Calculations on AcGaO3 (R-3c) with DFT-r2SCAN yield a mass density of 9.30 g/cm³, a decomposition energy (negative if stable) of -46 meV per atom and a cohesive energy of the solid of 5.94 eV/atom.

With DFT-r2SCAN, we obtain for HfCa2N2H (No. 164) a mass density of 5.86 g/cm³, a decomposition energy (negative if stable) of 91 meV per atom, a cohesive energy of the solid of 5.03 eV/atom and a N(EF) of 0.25 per eV per atom.

Calculations on Bi2Ni3Se2 (No. 12) with DFT-r2SCAN yield an E_form of -0.23 eV/atom.

Calculations on HfGa5Sm3O14 (No. 1) with DFT-r2SCAN yield an E_form of -2.85 eV/atom.

In experiments on WS2 (R3m), the smallest direct gap is 2.06 eV (3R, 77 K, A exciton transition energy, exciton binding not added). With DFT-HSE06, we obtain for rhombohedral tungsten(IV) sulfide a calculated minimum direct energy gap of 2.30 eV.

Calculations on LaBeBO4 (I-4) with DFT-HSE06 yield a calculated minimum direct energy gap of 6.92 eV.

Calculations on niobium oxydibromide (NbOBr2) (No. 5) (gap: HSE06, wavelength: 473, thickness: 500) with r²SCAN+D4 with independent particles and HSE06's gap, where absorption reaches 1 per μm (remark: by direct transitions alone, 0.31 eV above the indirect gap) yield an optical absorption edge taken at α = 1 μm⁻¹ of 2.12 eV.

With r²SCAN+rVV10, we obtain for MgZn(OH)4 (P-3m1) a mass density of 3.33 g/cm³, a decomposition energy (negative if stable) of 9 meV per atom and a cohesive energy of the solid of 4.01 eV/atom.

With r²SCAN+rVV10, we obtain for lanthanum diarsenide (LaAs2) (No. 9) an E_form of -1.25 eV/atom.

With DFT-PBEsol, we obtain for inverse perovskite InSc3N a mass density of 5.09 g/cm³ and a N(EF) of 0.46 per eV per atom.

With isotropic Eliashberg theory in PBEsol, we obtain for RuSc2Li (No. 225) an isotropic Eliashberg Tc of 0.1 K.

Calculations on Ti2NaN3 (No. 139) with DFT-HSE06 yield a calculated energy band gap of 1.83 eV.

With DFT-PBEsol, we obtain for Na2SrSe2 (P-3m1) a total magnetic moment per atom of 0.00 μB/atom.

Calculations on CuSm3GeS7 (No. 173) with DFT-HSE06 (remark: 4f levels left out) yield a calculated minimum direct energy gap of 2.89 eV.

With r²SCAN+rVV10, we obtain for rubidium indium molybdate (RbInMo2O8) (No. 147) a mass density of 4.19 g/cm³, a decomposition energy (negative if stable) of 18 meV per atom and a cohesive energy of the solid of 5.34 eV/atom.

With r²SCAN+rVV10, we obtain for BiSF (No. 62) a mass density of 7.60 g/cm³, a decomposition energy (negative if stable) of 71 meV per atom and a cohesive energy of the solid of 3.54 eV/atom.

Calculations on Li3FeMoO5 (P1) with derived from harmonic phonons (r²SCAN, with PBEsol+U's Born charges) yield a volumetric lattice heat capacity CV/V at 298 K from r2SCAN harmonic phonons of 3.51 MJ/(m³·K).

With r²SCAN+rVV10, we obtain for CuAlI4 (I-4) a mass density of 4.68 g/cm³, a decomposition energy (negative if stable) of -24 meV per atom and a cohesive energy of the solid of 2.86 eV/atom.

With r²SCAN+U, we obtain for VLi2O3 (No. 12) a site magnetic moment (max.) of 0.70 Bohr magnetons, a magnetic polarization J of 0.00 T and an energy of the lowest non-ferromagnetic order relative to the ferromagnetic state of -13.3 meV per magnetic atom.

Experiment gives CaAl2Si2O8 (anorthite, P-1) a density of 2.76 g/cm³ (298 K, X-ray). Calculations on CaAl2Si2O8 (P-3c1) with PBE0 yield a calculated minimum direct energy gap of 7.39 eV and a mass density of 2.76 g/cm³.

Calculations on hafnium nitride bromide (HfNBr) (No. 59) with r²SCAN+D4 yield an effective hole mass mh* along the direction of smallest mass of 0.36 m_e, a splitting between the top two valence bands at the VBM of 0.65 eV and a mean in-plane effective mass of electrons me* of 0.35 m_e.

With r²SCAN+U, we obtain for the (001) surface of K2NiF4 (I4/mmm) an ionization potential (IP) of 5.71 eV.

With DFT-r2SCAN, we obtain for Ba2SrNbO6H (No. 4) a total magnetic moment per atom of 0.00 μB/atom.

With DFT-r2SCAN, we obtain for HgCaBa2 (No. 123) a minimum plasma frequency over polarization directions of 3.06 eV, a solar absorptivity of a planar surface of 38 %, a plasmonic quality factor −ε1/ε2 at 555 nm of 1.09, an optical reflectivity at a wavelength of 555 nm of 66 %, a visible light transmittance of a film 10 nm thick of 49 % and a polarization-dependent reflectance difference (555 nm) of 5 points.